| formula | symmetry | functional | result |
|---|---|---|---|
| (010) Co5Dy2B4 surface | Fmmm | DFT-r2SCAN | work function φ 3.12 eV |
| Co5Fe3 | Cmmm | DFT-r2SCAN | elastic shear modulus 108 GPa; modulus of elasticity 275 GPa |